When a free-standing ZrO2 slab (parent phase: cubic Fm-3m, orientation: (100), cation layers: 6) (H2O uptake: 2 per 26 Å² per face) is calculated with PBEsol on r2SCAN+rVV10 geometries (remark: the same calculation in r2SCAN+rVV10 missed its lab check; the film left that phase as it relaxed, and what it became depends on the search; the bare film was held to its symmetry), the energy of adsorption on the initially bare film, per H2O (negative when energetically favoured) is -2.209 eV.
When a free-standing (101) film of 6 cation layers cut from polar orthorhombic (Pca21) Hf0.5Zr0.5O2 (polar axis c, Hf and Zr in alternate planes, with 3 H2O taken up on each face and 1 × (H⁺ taken off on the positive face and H⁺ added on the negative face) per 37 Å² cell) is calculated with PBEsol on r2SCAN+rVV10 geometries (remark: not checked against measurements; the bare film is only metastable), the ΔE per cell for H2O uptake by the bare film (ΔE < 0 is favorable) is -9.060 eV.
When a freestanding (010)-oriented HfO2 thin film 6 cation layers thick, cut from the ferroelectric orthorhombic Pca2_1 phase (c-axis polarization, 1 HCl added to each side of the slab, in-plane cell area 26 Å²) is calculated with HSE06 on r2SCAN+rVV10 geometries (remark: not checked against measurements; the bare film is only metastable), the energy of adsorption on the initially bare film, per HCl (negative when energetically favoured) is -1.926 eV.